Ti2N2F (C2/m) by r²SCAN -> density 4.33 g/cc, energy above the convex hull of competing phases 150 meV atom⁻¹, cohesion energy 6.14 eV/atom, density of states at the Fermi energy 0.26 per eV per atom